compound	space group	system	experiment	theory	result
orthorhombic AuPt₃	No. 65	-	-	TM	volume 15.5 Å^3/atom
trigonal silver aluminum disulfide	No. 156	under biaxial strain of +1.5% in the (0001) plane	unstrained AgAlS2 (chalcopyrite, I-42d): refractive index = 2.3	GGA-PBEsol	lowest zone-center optical phonon frequency (negative if imaginary) 48.30 cm-1; ε_∞ (isotropic average) 7.964; long-wavelength refractive index n_∞ averaged over polarisation directions 2.822; birefringence Δn (n_e − n_o) 0.145